| formula | case | method | remark | energy of the activated complex relative to the reactant in the gas phase [eV] |
|---|---|---|---|---|
| the reaction CH3OH* → CH3O* + H* on Mo(110) precovered with 12.5 CO per nm² | 1.12 nm² cell | optB88-vdW//rev-vdW-DF2 | the same calculation in rev-vdW-DF2 missed its lab check on clean surfaces' barriers; any barrier to entering the layer is left out | 0.22 |
| reaction Ru(acac)2(CO)2* → Ru(acac)2(CO)* + CO* on Ru(0001) precovered with 5.7 CO per nm² | 1.59 nm² cell, acac: acetylacetonate | optB88-vdW//rev-vdW-DF2 | the same calculation in rev-vdW-DF2 missed its lab check on clean surfaces' barriers; any barrier to entering the layer is left out | -2.37 |
| N₂H₄(ads) → NH₂NH(ads) + H(ads) on acetylacetonate-covered Ir(111) (1.9 ligands/nm²) | 1.61 nm² cell, acac: acetylacetonate | optB88-vdW//rev-vdW-DF2 | the same calculation in rev-vdW-DF2 missed its lab check on clean surfaces' barriers; any barrier to entering the layer is left out | -0.85 |
| surface reaction MoOCl₄* → MoOCl₃* + Cl* on silicon-terminated tetragonal MoSi₂(112) precovered with 6.5 CH₃/nm² | 1.24 nm² surface supercell | optB88-vdW//rev-vdW-DF2 | the same calculation in rev-vdW-DF2 missed its lab check on clean surfaces' barriers; the layer has a lower arrangement that the search missed; the barrier may be too high, as the path starts above the reactants' lowest state; the surface itself rearranges; the layer rearranges into a higher form than its reference, and a lower one may exist; may include a further rebuilding of the surface; any barrier to entering the layer is left out | -1.07 |
| reaction Rh(EtCp)(chd)* → Rh(cyclo[CH2CHCHCHCHCH])(EtCp)* + H* on Rh(211) precovered with 11.2 H per nm² | 1.78 nm² cell, chd: 1,3-cyclohexadiene | RPBE//rev-vdW-DF2 | the barrier may be far too high, as the path may not begin at the reactant's lowest pose; only an estimate, as no saddle converged; further bonds break past the saddle | 1.55 |